Simulation summary

rev-vdW-DF2 run on MoNb2Ta4 (Cmmm) (remark: doubtful: it includes the strain energy of another functional's geometry) finished: mixing enthalpy with respect to P6/mmm Ta4Nb3 and P6/mmm Ta4Mo3 = -2.427 meV/atom